DFT results

a-SiO2/largely crystalline HfO2 with a layer of (Gd,Y)Ox, Gd:Y = 50:50 by r2SCAN with HSE06's opening (remark: a learned potential made the glass; 4f levels left out) => theoretical slab band gap 4.957 eV
a-SiO2/largely crystalline HfO2 with a layer of (Dy,P)Ox, Dy:P = 50:50 by r2SCAN with HSE06's opening (remark: a learned potential made the glass; 4f levels left out) => theoretical slab band gap 4.919 eV
amorphous SiO2/largely crystalline HfO2 with an oxide layer of Ti by r2SCAN with HSE06's opening (remark: a learned potential made the glass) => theoretical slab band gap 4.282 eV
a-SiO2/largely crystalline HfO2 with a layer of (Ba,V)Ox, Ba:V = 50:50 by r2SCAN with HSE06's opening (remark: a learned potential made the glass) => theoretical slab band gap 3.285 eV
amorphous SiO2/largely crystalline HfO2 with an oxide layer of 50% Ce and 50% Cs, at 3.6×10¹⁴ cations/cm² by r2SCAN with HSE06's opening (remark: a learned potential made the glass; this method failed its lab check) => theoretical slab band gap 2.945 eV
a-SiO2/largely crystalline HfO2 with a layer of (V,Ca)Ox, V:Ca = 75:25 by r2SCAN with HSE06's opening (remark: a learned potential made the glass) => theoretical slab band gap 3.001 eV
a-SiO2/largely crystalline HfO2 with a layer of (Ca,Dy)Ox, Ca:Dy = 50:50 by r2SCAN with HSE06's opening (remark: a learned potential made the glass; 4f levels left out) => theoretical slab band gap 4.911 eV
a-SiO2/largely crystalline HfO2 with a layer of (V,La)Ox, V:La = 75:25 by r2SCAN with HSE06's opening (remark: a learned potential made the glass) => theoretical slab band gap 3.081 eV
a-SiO2/largely crystalline HfO2 with a layer of (Zr,Pr)Ox, Zr:Pr = 75:25 by r2SCAN with HSE06's opening (remark: a learned potential made the glass; 4f levels left out) => theoretical slab band gap 5.058 eV
amorphous SiO2/largely crystalline HfO2 with an oxide layer of 75% Sm and 25% P by r2SCAN with HSE06's opening (remark: a learned potential made the glass; 4f levels left out) => theoretical slab band gap 4.965 eV
a-SiO2/largely crystalline HfO2 with a layer of (Nb,Sr)Ox, Nb:Sr = 75:25 by r2SCAN with HSE06's opening (remark: a learned potential made the glass) => theoretical slab band gap 4.133 eV
amorphous SiO2/largely crystalline HfO2 with an oxide layer of 75% Ag and 25% Be by r2SCAN with HSE06's opening (remark: a learned potential made the glass) => theoretical slab band gap 3.265 eV